Calculated properties

Compound  Space group  Theory  Result
La3SbTe2  P-3m1, #164  r²SCAN+rVV10  shear modulus G 30 GPa; Young's modulus 78 GPa
CrNb4V2SiO20  P-4  r²SCAN+rVV10  bulk elastic modulus 54 GPa